Relaxed structures from a DFT study of these cases:
- an O vacancy with added H near the interface of SiO2 on Si(001)
- an O vacancy near the interface of SiO2 on Si(001)

They can include metastable forms and reference structures, such as a clean host or a free molecule. Learned potentials proposed many of the starting structures, and made any amorphous part.

A periodic cell (H7O85Si166, charge +1), relaxed in HSE06:
258
Lattice="12.1738 0 0 0 12.1738 0 -0.3008 0.1299 29.8115" pbc="T T T"
O 0.971 8.341 0.03
O 5.983 6.09 0.124
Si 9.365 11.271 0.129
O 3.827 1.389 0.232
Si 2.461 8.969 0.427
O 10.431 10.13 0.515
Si 2.277 0.928 0.553
Si 4.495 5.568 0.65
Si 5.306 1.93 0.705
Si 7.468 6.636 0.691
Si 11.73 7.696 0.658
Si 7.125 10.577 0.652
Si 11.909 3.921 0.768
Si 9.563 3.308 0.926
O 9.852 0.349 1.005
Si 2.326 10.993 1.709
Si 3.519 7.349 1.837
Si 6.117 0.088 1.943
Si 10.911 9.448 1.948
Si 1.118 2.434 1.963
Si 12.1 5.883 2.009
Si 7.206 8.602 1.956
Si 4.824 3.743 2.075
Si 8.414 4.986 2.061
Si 9.654 1.41 2.236
Si 0.519 10.421 3.191
Si 4.178 11.564 3.166
Si 2.922 3.14 3.325
Si 1.767 6.646 3.276
Si 5.324 8.013 3.257
Si 6.64 4.289 3.424
Si 10.248 5.562 3.411
Si 9.041 9.097 3.352
Si 7.804 0.69 3.457
Si 11.582 1.778 3.459
Si 3.539 1.22 4.578
Si 1.123 8.549 4.562
Si 4.747 9.804 4.647
Si 10.87 3.674 4.702
Si 2.358 4.914 4.733
Si 5.983 6.179 4.655
Si 8.436 10.961 4.691
Si 12.116 12.11 4.745
Si 7.194 2.484 4.804
Si 9.645 7.346 4.782
Si 1.772 0.604 6.035
Si 5.321 1.831 6.036
Si 11.517 7.97 6.035
Si 2.924 9.152 5.991
Si 6.586 10.364 6.029
Si 9.056 3.068 6.09
Si 0.512 4.299 6.056
Si 4.192 5.525 6.051
Si 7.79 6.731 6.072
Si 10.252 11.552 6.069
Si 9.648 1.224 7.414
Si 1.125 2.447 7.38
Si 4.758 3.671 7.394
Si 8.414 4.896 7.422
Si 12.086 6.128 7.398
Si 3.553 7.345 7.393
Si 7.19 8.55 7.422
Si 10.869 9.748 7.438
Si 2.342 10.956 7.399
Si 5.968 12.189 7.394
Si 2.935 3.072 8.749
Si 7.8 0.629 8.751
Si 11.475 1.845 8.755
Si 6.583 4.263 8.764
Si 10.255 5.512 8.755
Si 1.734 6.715 8.757
Si 5.374 7.925 8.779
Si 9.027 9.13 8.781
Si 0.519 10.375 8.782
Si 4.155 11.563 8.764
Si 3.532 1.238 10.099
Si 7.201 2.451 10.126
Si 10.874 3.681 10.111
Si 2.341 4.888 10.121
Si 5.968 6.076 10.143
Si 9.618 7.289 10.144
Si 1.103 8.521 10.119
Si 4.764 9.748 10.127
Si 8.41 10.977 10.106
Si -0.099 12.212 10.129
Si 1.717 0.655 11.492
Si 5.352 1.842 11.457
Si 9.039 3.088 11.466
Si 0.536 4.262 11.485
Si 4.138 5.485 11.52
Si 7.799 6.656 11.517
Si 11.452 7.891 11.482
Si 2.936 9.113 11.46
Si 6.589 10.37 11.471
Si 10.233 11.592 11.46
Si 9.653 1.271 12.803
Si -0.081 6.061 12.848
Si 7.168 8.519 12.8
Si 10.804 9.734 12.782
Si 2.303 10.946 12.76
Si 5.962 12.207 12.815
Si 1.146 2.473 12.909
Si 4.741 3.634 12.86
Si 8.424 4.839 12.929
Si 3.522 7.321 12.878
Si 7.801 0.726 14.128
Si 8.97 9.144 14.14
Si 0.478 10.309 14.085
Si 4.109 11.539 14.114
Si 11.452 1.857 14.212
Si 5.374 7.933 14.199
Si 2.985 3.03 14.323
Si 6.532 4.217 14.256
Si 10.318 5.44 14.251
Si 1.703 6.688 14.254
Si 8.349 11.049 15.401
Si -0.12 12.126 15.422
Si 5.983 6.112 15.547
Si 9.694 7.346 15.485
Si 4.742 9.766 15.526
Si 3.549 1.087 15.608
Si 1.032 8.541 15.551
Si 7.09 2.382 15.683
Si 10.862 3.595 15.703
Si 2.414 4.917 15.658
Si 7.959 6.494 16.748
Si 6.42 10.903 16.72
Si 10.248 11.411 16.699
Si 1.758 0.088 16.806
Si 2.811 9.349 16.812
Si 5.516 1.018 16.936
Si 8.786 3.446 16.939
Si 11.245 8.445 16.889
Si 0.589 4.278 16.983
Si 4.262 5.56 17.035
O 10.685 9.93 17.231
O 8.386 4.997 17.309
O 2.308 10.813 17.328
O 0.001 5.599 17.707
H 4.706 4.339 17.772
H 10.003 0.111 17.88
O 7.837 7.554 17.99
O 6.882 10.127 18.105
O 1.291 0.761 18.221
O 1.15 3.349 18.208
O 3.061 8.426 18.157
O 8.792 2.695 18.439
O 11.405 7.895 18.416
Si 4.131 7.307 18.652
Si 7.013 8.675 18.798
Si 11.594 6.4 18.977
O 5.524 8.083 18.978
Si 1.649 2.082 19.051
Si 4.663 1.295 19.154
O 3.257 2.134 19.301
H 10.316 5.844 19.429
O 4.433 11.988 19.805
Si 9.004 3.077 19.963
O 5.765 2.07 20.115
O 3.701 6.736 20.137
O 0.499 6.378 20.171
O 7.816 8.918 20.183
O 10.555 3.101 20.323
O 8.288 4.421 20.428
O 0.811 2.003 20.45
H 2.214 11.014 20.584
O 6.052 5.731 20.76
O 8.238 1.798 20.998
Si 3.552 11.373 21.044
H 2.397 8.088 21.095
O 8.477 11.333 21.139
O 10.686 0.735 21.202
Si 11.56 2.132 21.159
Si 4.684 6.364 21.379
Si 6.542 2.082 21.505
Si 7.205 4.929 21.523
Si 8.098 9.773 21.512
Si 9.181 0.469 21.695
Si 0.586 6.982 21.661
O 4.282 10.084 21.684
O 1.734 8.107 21.789
O 11.339 7.646 22.036
O 3.462 0.347 22.187
O 6.648 3.534 22.158
O 5.065 7.675 22.225
O 4.028 5.215 22.297
O 9.338 9.237 22.369
O 6.769 9.745 22.402
O 5.982 1.039 22.592
O 11.705 2.737 22.637
O 0.849 5.716 22.629
Si 5.257 9.225 22.63
O 7.769 5.842 22.709
Si 10.405 8.316 23.148
Si 4.43 1.114 23.211
O 4.043 2.671 23.15
O 9.973 4.664 23.2
O 9.008 0.684 23.266
Si 3.922 4.219 23.568
Si 10.998 3.589 23.826
Si 8.931 5.729 23.838
O 9.627 7.168 23.992
O 2.476 4.428 24.231
Si 1.14 5.31 24.153
O 11.297 9.179 24.183
O 4.982 9.421 24.214
O 11.302 0.308 24.446
Si 9.866 1.015 24.619
O 4.297 0.448 24.679
O 10.11 2.601 24.737
O -0.058 4.353 24.688
O 5.064 4.547 24.665
O 1.718 12.037 24.923
O 1.24 6.648 25.026
O 8.376 5.199 25.247
O 4.809 7.071 25.176
Si 5.439 8.523 25.493
O 7.064 8.519 25.632
Si 0.243 12.182 25.58
Si 3.103 0.117 25.744
Si 11.198 9.383 25.797
O 9.082 0.497 25.896
Si 4.945 5.626 25.872
O 9.609 9.423 26.074
O -0.229 10.765 26.237
Si 1.156 7.373 26.468
O 2.282 8.527 26.518
O 0.34 1.317 26.563
O 11.895 8.131 26.566
Si 8.099 9.289 26.626
O 2.929 1.411 26.706
Si 7.76 5.108 26.744
O 3.667 5.222 26.745
O 3.295 11.016 26.705
O 6.276 5.738 26.762
O 7.498 10.786 26.789
O 4.822 9.013 26.906
O 7.499 3.579 27.178
Si 8.303 12.127 27.194
Si 3.32 9.504 27.275
Si 1.582 1.927 27.462
O 1.76 3.547 27.625
O 1.395 6.206 27.581
O 7.301 1.074 27.749
O 8.735 5.923 27.745
Si 2.485 5.005 27.818
O 8.197 8.51 28.032
Si 7.303 2.55 28.41
O 9.333 11.741 28.37
Si 8.746 7.182 28.803
O 1.306 1.201 28.879
O 3.002 9.425 28.856
O 5.906 2.614 29.241
H -0.172 4.284 29.168
H 6.041 10.49 29.219
O 3.183 5.177 29.265
O 10.271 7.442 29.34
O 8.564 2.848 29.363

A periodic cell (H7O85Si166, net moment 1 μB), relaxed in HSE06:
258
Lattice="12.1738 0 0 0 12.1738 0 -0.3008 0.1299 29.8115" pbc="T T T"
O 0.972 8.333 0.036
O 5.985 6.083 0.135
Si 9.375 11.266 0.131
O 3.823 1.378 0.254
Si 2.466 8.956 0.423
O 10.437 10.118 0.512
Si 2.271 0.925 0.572
Si 5.302 1.917 0.723
Si 4.495 5.561 0.652
Si 7.47 6.628 0.699
Si 11.73 7.687 0.657
Si 7.134 10.574 0.654
Si 11.914 3.914 0.769
Si 9.568 3.298 0.929
O 9.873 0.332 1.023
Si 2.331 10.984 1.707
Si 3.526 7.346 1.839
Si 10.917 9.443 1.946
Si 6.124 0.079 1.951
Si 1.124 2.438 1.976
Si 12.107 5.879 2.007
Si 7.213 8.599 1.956
Si 4.829 3.741 2.08
Si 8.422 4.979 2.063
Si 9.666 1.404 2.241
Si 0.525 10.42 3.187
Si 4.182 11.562 3.166
Si 2.929 3.147 3.33
Si 1.774 6.647 3.275
Si 5.331 8.016 3.254
Si 6.647 4.289 3.425
Si 10.256 5.564 3.408
Si 9.049 9.099 3.35
Si 7.812 0.692 3.456
Si 11.589 1.783 3.467
Si 3.552 1.225 4.573
Si 5.997 6.185 4.65
Si 1.134 8.553 4.559
Si 4.758 9.808 4.645
Si 10.882 3.682 4.704
Si 2.371 4.923 4.734
Si 8.449 10.965 4.686
Si -0.043 12.112 4.741
Si 7.209 2.488 4.802
Si 9.66 7.351 4.777
Si 1.787 0.614 6.028
Si 5.335 1.839 6.029
Si 4.208 5.537 6.046
Si 11.531 7.977 6.031
Si 2.936 9.161 5.985
Si 6.601 10.372 6.022
Si 9.07 3.078 6.086
Si 0.526 4.311 6.053
Si 7.804 6.74 6.064
Si 10.265 11.561 6.061
Si 9.669 1.235 7.405
Si 1.145 2.46 7.372
Si 4.78 3.684 7.382
Si 8.433 4.908 7.415
Si -0.068 6.139 7.396
Si 3.572 7.358 7.385
Si 7.207 8.561 7.412
Si 10.885 9.76 7.428
Si 2.364 10.971 7.389
Si 5.99 12.2 7.383
Si 7.821 0.645 8.739
Si 11.495 1.863 8.744
Si 2.96 3.087 8.736
Si 10.274 5.526 8.748
Si 1.757 6.73 8.749
Si 6.603 4.278 8.754
Si 5.393 7.942 8.77
Si 9.044 9.143 8.77
Si 0.536 10.399 8.763
Si 4.179 11.578 8.752
Si -0.073 0.06 10.114
Si 3.567 1.257 10.083
Si 7.228 2.47 10.113
Si 10.897 3.697 10.104
Si 2.373 4.903 10.109
Si 5.991 6.095 10.129
Si 9.638 7.306 10.132
Si 1.127 8.552 10.093
Si 4.793 9.768 10.116
Si 8.432 10.994 10.091
Si 5.386 1.862 11.447
Si 2.955 9.141 11.437
Si 10.255 11.618 11.438
Si 1.752 0.677 11.466
Si 9.059 3.11 11.46
Si 0.568 4.279 11.465
Si 4.172 5.499 11.511
Si 7.818 6.678 11.503
Si 11.479 7.927 11.45
Si 6.616 10.397 11.462
Si 2.343 10.978 12.741
Si 5.997 0.061 12.812
Si 9.664 1.286 12.79
Si -0.039 6.102 12.8
Si 3.543 7.348 12.842
Si 7.203 8.547 12.785
Si 10.835 9.767 12.756
Si 1.188 2.49 12.884
Si 4.79 3.651 12.857
Si 8.442 4.867 12.918
Si 7.823 0.752 14.147
Si 9.008 9.19 14.121
Si 0.515 10.341 14.053
Si 4.141 11.577 14.107
Si 11.483 1.871 14.16
Si 10.358 5.503 14.183
Si 1.739 6.703 14.224
Si 5.386 7.975 14.155
Si 3.029 3.044 14.306
Si 6.568 4.23 14.278
Si 9.753 7.398 15.447
Si 8.375 11.071 15.416
Si -0.101 12.148 15.393
Si 5.978 6.166 15.5
Si 1.094 8.572 15.506
Si 4.794 9.805 15.503
Si 3.587 1.115 15.616
Si 10.892 3.649 15.581
Si 2.45 4.929 15.63
Si 7.13 2.389 15.737
Si 7.965 6.589 16.646
Si 10.282 11.436 16.701
Si 1.771 0.113 16.781
Si 11.316 8.489 16.849
Si 2.874 9.382 16.782
Si 6.449 10.926 16.751
Si 8.877 3.532 16.872
Si 0.599 4.256 16.901
Si 5.529 1.034 16.993
Si 4.282 5.596 17.017
O 8.338 5.066 17.113
O 10.718 9.948 17.225
O 2.333 10.836 17.275
O -0.018 5.574 17.625
H 4.747 4.364 17.721
H 10.049 0.145 17.872
O 7.882 7.617 17.909
O 1.1 3.314 18.13
O 3.168 8.509 18.146
O 6.879 10.136 18.136
O 1.254 0.742 18.19
O 9.189 3.07 18.408
O 11.655 7.938 18.353
Si 0.49 6.709 18.664
Si 4.163 7.325 18.655
Si 7.055 8.671 18.803
Si 1.587 2.07 19.029
H 10.145 5.382 18.991
O 5.584 8.035 18.978
Si 4.605 1.314 19.21
O 3.194 2.152 19.238
Si 9.619 4.155 19.562
O 4.324 11.999 19.826
O 3.718 6.752 20.138
O 5.62 2.106 20.191
O 0.334 6.244 20.196
O 7.864 8.843 20.184
O 0.772 1.988 20.422
O 10.772 3.448 20.419
O 8.36 4.57 20.471
H 2.128 10.994 20.611
O 6.059 5.723 20.811
O 10.569 0.911 21.118
O 7.984 1.483 21.114
Si 11.518 2.234 21.142
H 2.407 7.896 21.101
O 8.711 11.168 21.121
Si 3.455 11.384 21.077
Si 4.698 6.364 21.396
Si 6.525 2.02 21.527
Si 7.236 4.901 21.549
Si 8.128 9.716 21.518
Si 9.107 0.457 21.654
Si 0.499 6.925 21.655
O 1.646 8.059 21.664
O 4.202 10.104 21.719
O 6.661 3.508 22.14
O 11.295 7.632 22.073
O 3.33 0.353 22.22
O 5.046 7.701 22.22
O 3.983 5.246 22.312
O 6.723 9.809 22.297
O 9.203 9.061 22.506
O 5.838 1.063 22.646
O 0.796 5.69 22.648
Si 5.242 9.258 22.603
O 11.753 2.688 22.676
O 7.745 5.808 22.789
Si 4.317 1.138 23.222
O 3.889 2.688 23.178
O 9.964 4.599 23.211
Si 10.37 8.241 23.228
O 9.047 0.52 23.271
Si 3.87 4.238 23.575
Si 10.994 3.525 23.832
Si 8.934 5.653 23.873
O 9.685 7.058 24.102
Si 1.078 5.308 24.179
O 11.269 9.14 24.235
O 5.013 9.426 24.204
O 2.456 4.504 24.289
O 11.308 0.255 24.483
Si 9.854 0.941 24.594
O 4.231 0.463 24.697
O 10.096 2.529 24.727
O -0.089 4.32 24.72
O 5.037 4.531 24.663
O 1.145 6.66 25.041
O 1.694 12 24.985
O 4.803 7.061 25.164
O 8.396 5.111 25.287
Si 5.439 8.512 25.475
O 7.061 8.501 25.643
Si 0.221 12.159 25.63
Si 11.179 9.371 25.843
Si 3.082 12.282 25.78
O 9.072 0.461 25.902
Si 4.942 5.616 25.86
O 9.592 9.415 26.123
O -0.249 10.746 26.302
Si 1.126 7.371 26.486
O 2.265 8.518 26.519
O 0.318 1.306 26.603
O 11.874 8.132 26.639
Si 8.078 9.272 26.647
O 6.276 5.729 26.748
O 3.302 11.008 26.742
O 2.91 1.393 26.757
Si 7.75 5.078 26.759
O 3.679 5.227 26.768
O 7.476 10.764 26.831
O 4.813 8.99 26.892
O 7.467 3.561 27.216
Si 8.297 12.108 27.195
Si 3.318 9.484 27.27
Si 1.561 1.925 27.485
O 1.754 3.546 27.642
O 1.397 6.202 27.594
O 7.295 1.048 27.774
Si 2.486 5.002 27.821
O 8.719 5.894 27.773
O 8.172 8.486 28.054
Si 7.296 2.522 28.43
O 9.335 11.737 28.377
Si 8.738 7.162 28.811
O 1.283 1.217 28.915
O 3.01 9.392 28.858
H -0.164 4.276 29.17
H 6.042 10.489 29.227
O 5.903 2.594 29.267
O 3.176 5.17 29.279
O 10.264 7.428 29.35
O 8.561 2.82 29.381

A periodic cell (H7O85Si166, charge -1), relaxed in HSE06:
258
Lattice="12.1738 0 0 0 12.1738 0 -0.3008 0.1299 29.8115" pbc="T T T"
O 0.968 8.332 0.036
O 5.979 6.084 0.13
Si 9.376 11.266 0.127
O 3.823 1.377 0.25
Si 2.464 8.955 0.421
O 10.439 10.12 0.513
Si 2.271 0.923 0.571
Si 4.488 5.56 0.645
Si 5.303 1.916 0.718
Si 7.466 6.629 0.693
Si 11.727 7.686 0.658
Si 7.135 10.575 0.652
Si 11.914 3.916 0.768
Si 9.567 3.299 0.927
O 9.871 0.334 1.018
Si 2.332 10.983 1.708
Si 3.524 7.345 1.837
Si 6.125 0.08 1.95
Si 10.917 9.443 1.948
Si 1.125 2.438 1.974
Si 12.107 5.879 2.009
Si 7.212 8.599 1.954
Si 4.829 3.741 2.075
Si 8.42 4.982 2.06
Si 9.666 1.405 2.239
Si 0.525 10.421 3.189
Si 4.183 11.563 3.166
Si 2.93 3.149 3.329
Si 1.773 6.649 3.277
Si 5.33 8.018 3.253
Si 9.047 9.101 3.35
Si 6.646 4.291 3.421
Si 10.254 5.565 3.408
Si 7.813 0.694 3.455
Si 11.59 1.784 3.466
Si 3.553 1.227 4.574
Si 5.997 6.187 4.649
Si 1.135 8.555 4.562
Si 4.758 9.809 4.646
Si 10.883 3.684 4.704
Si 2.373 4.925 4.735
Si 8.449 10.968 4.687
Si -0.042 12.114 4.743
Si 7.209 2.491 4.8
Si 9.66 7.353 4.778
Si 1.788 0.618 6.031
Si 5.337 1.843 6.031
Si 4.208 5.541 6.047
Si 11.53 7.98 6.034
Si 2.937 9.165 5.989
Si 6.601 10.376 6.024
Si 9.07 3.081 6.087
Si 0.527 4.313 6.055
Si 7.804 6.743 6.065
Si 10.265 11.564 6.064
Si 9.669 1.239 7.408
Si 1.147 2.463 7.376
Si 4.781 3.689 7.385
Si 8.435 4.912 7.417
Si -0.067 6.142 7.399
Si 3.573 7.362 7.389
Si 7.208 8.564 7.413
Si 10.886 9.764 7.431
Si 2.366 10.976 7.394
Si 5.991 12.205 7.387
Si 7.822 0.65 8.746
Si 11.495 1.868 8.748
Si 2.962 3.092 8.741
Si 6.605 4.285 8.756
Si 10.275 5.529 8.752
Si 1.758 6.735 8.755
Si 5.394 7.948 8.773
Si 9.044 9.146 8.772
Si 0.537 10.405 8.767
Si 4.182 11.584 8.758
Si -0.074 0.066 10.119
Si 3.571 1.264 10.091
Si 7.227 2.479 10.118
Si 10.898 3.702 10.111
Si 2.374 4.908 10.116
Si 5.993 6.102 10.131
Si 9.641 7.311 10.136
Si 1.129 8.558 10.099
Si 4.796 9.774 10.124
Si 8.434 10.997 10.096
Si 2.958 9.148 11.443
Si 10.256 11.617 11.445
Si 1.751 0.688 11.469
Si 5.388 1.877 11.458
Si 9.057 3.116 11.466
Si 0.567 4.287 11.475
Si 4.176 5.506 11.514
Si 7.821 6.684 11.506
Si 11.481 7.934 11.457
Si 6.62 10.403 11.473
Si 2.34 10.99 12.741
Si 6.003 0.073 12.819
Si 9.658 1.285 12.79
Si -0.036 6.114 12.808
Si 3.545 7.352 12.846
Si 7.214 8.552 12.794
Si 10.845 9.773 12.773
Si 1.188 2.497 12.894
Si 4.784 3.665 12.872
Si 8.442 4.876 12.924
Si 9.02 9.184 14.139
Si 0.533 10.333 14.071
Si 4.138 11.601 14.101
Si 7.828 0.752 14.167
Si 11.473 1.872 14.156
Si 10.357 5.514 14.187
Si 1.743 6.718 14.232
Si 5.394 7.975 14.154
Si 3.011 3.09 14.326
Si 6.569 4.244 14.289
Si 8.383 11.065 15.438
Si -0.111 12.15 15.388
Si 5.976 6.174 15.519
Si 9.785 7.404 15.475
Si 1.116 8.566 15.536
Si 4.794 9.82 15.475
Si 3.578 1.146 15.606
Si 10.894 3.654 15.567
Si 2.41 4.971 15.675
Si 7.137 2.399 15.752
Si 7.975 6.604 16.643
Si 6.436 10.922 16.748
Si 10.298 11.409 16.721
Si 1.76 0.143 16.765
Si 2.898 9.412 16.785
Si 8.895 3.553 16.872
Si 0.547 4.29 16.934
Si 11.364 8.465 16.902
Si 5.521 1.038 16.986
Si 4.238 5.646 17.022
O 8.337 5.078 17.113
O 2.344 10.873 17.227
O 10.734 9.929 17.251
H 4.705 4.421 17.741
O -0.176 5.508 17.69
H 10.065 0.13 17.884
O 7.887 7.642 17.896
O 1.109 3.287 18.092
O 6.813 10.119 18.139
O 1.25 0.729 18.195
O 3.278 8.671 18.19
O 11.787 7.899 18.343
O 9.238 3.108 18.405
Si 0.75 6.663 18.528
Si 4.093 7.344 18.663
Si 7.016 8.65 18.801
Si 1.579 2.069 19.017
O 5.584 7.956 18.992
H 10.096 5.469 19.082
Si 4.597 1.312 19.205
O 3.186 2.141 19.244
Si 9.621 4.195 19.579
O 4.331 11.997 19.83
O 0.454 6.267 20.127
O 5.611 2.107 20.188
O 3.703 6.782 20.169
O 7.834 8.853 20.179
O 0.762 1.994 20.413
O 10.77 3.476 20.439
O 8.326 4.505 20.487
H 2.141 10.959 20.602
O 6.045 5.705 20.818
O 10.558 0.925 21.107
O 7.968 1.476 21.113
Si 11.513 2.248 21.133
H 2.388 7.969 21.124
O 8.713 11.168 21.125
Si 3.462 11.368 21.069
Si 4.694 6.374 21.396
Si 6.51 2.013 21.525
Si 8.132 9.71 21.51
Si 9.102 0.462 21.646
Si 7.212 4.877 21.556
Si 0.526 6.906 21.58
O 1.655 8.059 21.738
O 4.227 10.101 21.722
O 11.301 7.586 22.028
O 3.314 0.334 22.218
O 6.63 3.491 22.165
O 5.076 7.693 22.24
O 3.985 5.252 22.322
O 6.745 9.806 22.327
O 9.222 9.044 22.473
O 5.824 1.043 22.637
O 0.791 5.674 22.614
Si 5.26 9.252 22.608
O 11.754 2.672 22.679
O 7.731 5.788 22.792
Si 4.304 1.126 23.21
O 3.88 2.677 23.172
O 9.951 4.574 23.204
Si 10.391 8.209 23.177
O 9.046 0.535 23.267
Si 3.864 4.23 23.565
Si 11 3.521 23.825
Si 8.934 5.643 23.858
Si 1.078 5.309 24.139
O 9.692 7.045 24.072
O 11.277 9.114 24.202
O 5.013 9.422 24.212
O 2.45 4.495 24.283
O 11.306 0.243 24.474
Si 9.859 0.943 24.587
O 4.227 0.457 24.692
O 10.115 2.526 24.741
O -0.091 4.331 24.707
O 5.03 4.513 24.663
O 1.159 6.656 25.016
O 1.693 11.99 24.978
O 4.798 7.05 25.171
O 8.405 5.115 25.286
Si 5.435 8.501 25.475
O 7.057 8.486 25.647
Si 0.218 12.141 25.618
Si 11.179 9.347 25.805
Si 3.079 12.271 25.771
O 9.078 0.459 25.898
Si 4.939 5.6 25.855
O 9.593 9.401 26.096
O -0.249 10.721 26.277
Si 1.125 7.356 26.461
O 2.26 8.508 26.519
O 0.315 1.281 26.604
O 11.87 8.112 26.614
Si 8.085 9.263 26.633
O 6.275 5.713 26.744
O 3.298 10.998 26.736
O 2.906 1.38 26.754
Si 7.753 5.072 26.75
O 3.683 5.209 26.773
O 7.485 10.757 26.822
O 4.81 8.98 26.895
O 7.477 3.553 27.21
Si 8.304 12.102 27.187
Si 3.313 9.475 27.265
Si 1.556 1.91 27.48
O 1.749 3.531 27.643
O 1.39 6.188 27.574
O 7.301 1.039 27.773
Si 2.48 4.99 27.812
O 8.715 5.887 27.775
O 8.185 8.486 28.045
Si 7.3 2.516 28.424
O 9.339 11.732 28.373
Si 8.737 7.16 28.806
O 1.281 1.207 28.915
O 3.006 9.39 28.855
H -0.166 4.281 29.17
H 6.045 10.49 29.224
O 5.904 2.588 29.259
O 3.164 5.17 29.275
O 8.56 2.817 29.381
O 10.262 7.423 29.353
